r2SCAN meta-GGA gives Sc2Ni12P7 in P-6, no. 174 a formation energy of -0.80 eV/atom.
r2SCAN meta-GGA predicts that Zr3Os4Ga8 in Fm-3m, no. 225 has a formation energy of -0.40 eV/atom.
r2SCAN meta-GGA predicts that calcite-type indium borate has a formation energy of -2.29 eV/atom.
HSE06 hybrid DFT predicts that CdZn7Se8 in F-43m has a formation energy of -0.85 eV/atom.
r2SCAN meta-GGA gives Ta2CrOs in Fm-3m, no. 225 a formation energy of -0.31 eV/atom.
r2SCAN+rVV10 gives CsK2PrSb2O6 in P-3m1, no. 164 a formation energy of -2.14 eV/atom.
r2SCAN+rVV10 gives LiMgSbO4 in Imma a formation energy of -2.21 eV/atom.
r2SCAN meta-GGA predicts that AgZnAl in P3m1, no. 156 has a formation energy of 0.00 eV/atom.
r2SCAN meta-GGA predicts that indium vanadate (InVO4) in P-1, no. 2 has a formation energy of -2.23 eV/atom.
r2SCAN+U predicts that KYMnWO6 in P21, no. 4 has a formation energy of -2.69 eV/atom.
r2SCAN meta-GGA gives TiGaAl in I41/amd, no. 141 a formation energy of -0.48 eV/atom.
r2SCAN+rVV10 gives CrZrSe4 in P3m1, no. 156 a formation energy of -0.97 eV/atom.
r2SCAN+U gives β-VTeO4 a formation energy of -1.83 eV/atom.
r2SCAN meta-GGA gives KScSiO4 in Pnma, no. 62 a formation energy of -3.09 eV/atom.
r2SCAN meta-GGA gives In2Ir2O7 in Fd-3m a formation energy of -1.32 eV/atom.
r2SCAN meta-GGA gives EuIrIn2 in Cmcm, no. 63 a formation energy of -0.59 eV/atom.